First-principles data

| Compound | Symmetry | System | Method | Remark | τ_ideal (true shear stress, first peak) [GPa] | Critical engineering shear strain at the stress peak [%] | Change in ideal shear strength relative to the pure host [%] |
|---|---|---|---|---|---|---|---|
| AlN | P63mc | ordered alloy with O on 1 of 8 N sites, wurtzite structure, neutral Al8N7O cell of symmetry Cm, in shear on (10-10) along [-12-10], other stresses relaxed | GGA-PBEsol | not checked against measurements; may be of another magnetic state; the cell distorts with no load, and only one orientation of that was followed; earlier instabilities weren't tested | 15.0 | 22.5 | -11.0 |